{"compound": "In9Au2Ca3", "space_group": "Immm, No. 71", "method": "r2SCAN", "interband imaginary permittivity ε″ at 3 eV": 13, "interband imaginary permittivity ε″ at 5 eV": 4.1}
{"compound": "Sn2Sr6N", "space_group": "Fm-3m, No. 225", "system": "119Sn Mössbauer spectrum", "method": "r2SCAN", "Sn isomer shift relative to CaSnO3 or SnO2 [mm/s]": 1.78, "electric quadrupole splitting at the tin nucleus [mm/s]": 0.00}